{"formula": "amorphous Si3N4 with 4.3 NH2 and 4.3 NH per nm²", "case": "butanoic acid adsorbed, 1.16 nm² cell, gas at 10 Pa", "xc": "transition-state theory on ωB97M-V//r2SCAN+rVV10", "remark": "not checked against measurements; one patch of a glass that a learned potential made; the slab has a lower form", "log10(equilibrium coverage) of the molecularly adsorbed species at 250 °C, as a fraction of sites and with reactions neglected": -4.1}
{"formula": "amorphous SiO2 film surface with an areal OH density of 4.1/nm²", "case": "TiBr4 adsorbed, 1.45 nm² cell, gas at 10 Pa", "xc": "transition-state theory on optB88-vdW//r2SCAN+rVV10", "remark": "not checked against measurements; one patch of a glass that a learned potential made; the reference surface relaxed to a lower form; the slab has a lower form", "log10(equilibrium coverage) of the molecularly adsorbed species at 250 °C, as a fraction of sites and with reactions neglected": -6.9}
{"formula": "clean Ru(0001)", "case": "(cyclopentadienyl)tris(dimethylamido)hafnium adsorbed on a full inhibitor layer of benzenethiol (bound by PhSH → C6H5* + S* + ½ H2; 1.9 per nm²), less one molecule per cell,, 1.57 nm² cell, gas at 10 Pa", "xc": "transition-state theory on rev-vdW-DF2//r2SCAN+rVV10", "remark": "not checked against measurements; with estimated vibrations", "log10(equilibrium coverage) of the molecularly adsorbed species at 250 °C, as a fraction of sites and with reactions neglected": -1.2}